According to HSE, copper at a substitutional site ($\mathrm{Cu_{Si}}$) in silicon (lowest-energy structure taken separately for each charge) (remark: the spin is unsure) has an E(-/2-) - E$_{VBM}$ of 0.97 eV, a rate of change with pressure of E$_T$ − E$_V$ for the (-1/-2) level of 5 meV/GPa and a pressure dependence of the (-1/-2) level depth below E$_C$, d(E$_C$ − E$_T$)/dP of -23 meV/GPa. In experiments on Si (Fd-3m), the defect level below the conduction band is 0.167 eV (for Cu, substitutional, double acceptor (-/2-), DLTS activation energy).
According to r2SCAN+rVV10 on rev-vdW-DF2 geometries, an ordered monolayer of the alkyne C20H38 (R-C≡CH → RCC* + ½ H2, R = octadecyl) on bare (110)-oriented tungsten surface (remark: this kind of calculation missed its lab check) has a packing density with the lowest energy per molecule among 3.54, 4.04 and 4.72 of 3.54 molecules/nm².